DFT results

| Crystal | Symmetry | Method | Remark | Energy of formation [eV/atom] |
|---|---|---|---|---|
| HfZr2Pt3Ga3 | Amm2 | r²SCAN | - | -1.06 |
| Mg$_2$Zr$_2$Hg | I4/mmm | r²SCAN | - | -0.08 |
| Sc3Rh2Zn | P4/mmm | PBEsol | - | -0.79 |
| CsKFeGeTe$_4$ | I222 | HSE06 | - | -0.64 |
| Ra$_3$Sr$_3$Se$_2$O$_4$ | P$\bar{1}$ | PBEsol | - | -2.25 |
| In$_2$Al$_2$PSb$_2$As | C2 | r²SCAN | - | -0.36 |
| RbLiAg$_2$Te$_2$ | P$\bar{3}$m1 | vdW-DF3-opt2 | - | -0.59 |
| Ca$_2$TaNbO$_7$ | Cm | LDA | doubtful: it includes the strain energy of another functional's geometry | -3.30 |